Computed values

[EAM (force field)] Co3FeNi4 in Cm: bulk modulus B = 172 GPa
[DFT (r2SCAN)] TaIr2Co in Amm2, #38, on the lattice of MoIr2Co: bulk modulus B = 352 GPa
[DFT-PBEsol] Pt4AuNi5 in P4/mmm, #123: bulk modulus B = 238 GPa
[DFT-PBEsol] RbLiCdSe2 in I-4m2, #119: bulk modulus B = 24 GPa
[DFT-PBEsol] CdScSbS in R3m: bulk modulus B = 45 GPa
[DFT (r2SCAN)] Rh3Mg2In in P4/mmm: bulk modulus B = 140 GPa
[PET-MAD-S 1.6 (machine-learned potential)] Si5GeSn4 in R3m, #160: bulk modulus B = 61 GPa
[DFT-PBEsol] MnIr2Zn in P4/mmm, #123 (remark: not the ground state): bulk modulus B = 264 GPa
[r²SCAN+D3(BJ)] TiSe2 in Pa-3, #205: bulk modulus B = 96 GPa
[DFT-PBEsol] bct Sn in I4/mmm, #139: bulk modulus B = 52 GPa [observed: bulk modulus 56.65 GPa (body-centered tetragonal, high-pressure phase, extrapolated to zero pressure, diamond anvil XRD)]
[PET-OMAD-S (machine-learned potential)] Cu2Sc2Se2TeS in P1, #1: bulk modulus B = 67 GPa